Calculated properties

At the ωB97X-D3(BJ) level, gaseous ZrCpCl3⁻ (doublet, anion of: trichloro(cyclopentadienyl)zirconium) shows a largest Cl-Zr-Cp angle of 131 degrees.